First-principles data

crystal & space group & method & result \\
\hline
Ag2CdSiSe2Te2 & C2, #5 & DFT (PBEsol) & formation energy -0.21 eV/atom \\
GdNiP2 & P4/nmm & r2SCAN meta-GGA & density of states within about 0.2 eV of the Fermi level 0.599 states/eV per atom; spin polarisation near the Fermi level -22.32 %; largest spin moment on one atom 6.811 μB \\